Simulation summary

[r2SCAN+rVV10] paraelectric ISSb (#62): elastic shear modulus = 12 GPa, modulus of elasticity = 31 GPa